Computed values

We ran r²SCAN on tetragonal palladium cadmium arsenide (Pd₅CdAs) (space group No. 123) and found that its calculated band gap is 0.00 eV.
When tetragonal gallium aluminum arsenide (Ga₂AlAs₃) (space group No. 119) is calculated with TPSS, the calculated band gap is 0.92 eV.